Simulation summary

According to r2SCAN meta-GGA, K3BS3O12 (Ibca) has a shortest B–O distance of 1.44 Å, a shortest S–O distance of 1.44 Å and a shortest K–O distance of 2.71 Å.
According to r2SCAN meta-GGA, BaCuS2 (P4/nmm) has a shortest Cu–S distance of 2.32 Å and a shortest Ba–S distance of 3.14 Å.